DFT results

crystal, case, theory, remark, "E_TS − E(site⁰) − E(HF, gas) [eV]"
regular Si–O bond near the nitrided SiO2/Si(001) interface, "0.9 Å into the amorphous SiO2 from interface 1, total charge 0, reaction: among the atoms of Si-O + HF, a step that breaks F-H and forms Si-F and O-H", r²SCAN+rVV10, one path at one site in one model; a more direct path may be much lower; not checked against measurements, 1.21